r²SCAN predicts that a nanosheet of scandium bismuth telluride (ScBiTe3) (R3m, No. 160) (number of layers: 1) (remark: doubtful: it includes the strain energy of another functional's geometry) has a formation energy of -0.8 eV/atom.

PBEsol+D3(BJ) gives ZnCd2SeSTe (Cm, No. 8) (remark: doubtful: it includes the strain energy of another functional's geometry) a formation energy of -0.4 eV/atom.

MACE-MPA-0 (machine-learned potential) gives HfZr2Ru3Ge2Si (Amm2) a formation energy of -0.9 eV/atom.

GGA-PBEsol predicts that CoPd2Ni (R3m) has a formation energy of 0.1 eV/atom.

r²SCAN predicts that barium gallium oxide (BaGa4O7) (Pmn2_1, No. 31) has a formation energy of -2.3 eV/atom.

HSE gives lanthanum platinum germanide (LaPtGe3) (P2/m, No. 10) (remark: doubtful: it includes the strain energy of another functional's geometry) a formation energy of -0.8 eV/atom.

HSE gives lithium tantalum bismuth oxide (Li12TaBi3O16) (R3m, No. 160) a formation energy of -1.8 eV/atom.

DFT-LDA predicts that ordered AgGaTe0.5Se1.5 (P1, No. 1) (remark: doubtful: it includes the strain energy of another functional's geometry) has a formation energy of -0.2 eV/atom.